Compound & System & Method & Remark & Decadic logarithm of the rate coefficient in s⁻¹ for reaction out of the adsorbed state at 250 °C \\
\hline
methylated a-SiO₂ representing SiOCH, with surface densities of 2.8 nm⁻² for Si-CH₃ and 1.4 nm⁻² for OH & reaction O-H* + RuCpEt(CO)2 → O-Ru(C5H5)(CO)2* + C2H6 (RuCpEt(CO)2 = dicarbonyl(cyclopentadienyl)(ethyl)ruthenium) at a full inhibitor layer of (dimethylamino)trimethylsilane (bound by SiMe3(NMe2) + H* → SiC3H9* + C2H7N; 0.7 per nm²), 1.45 nm² cell, gas at 10 Pa & transition-state theory on optB88-vdW//r2SCAN+rVV10 & not checked against measurements; a higher saddle may lie on the way; an unconfirmed saddle; one patch of a glass that a learned potential made; the slab may have a lower form; with estimated vibrations & -13.1 \\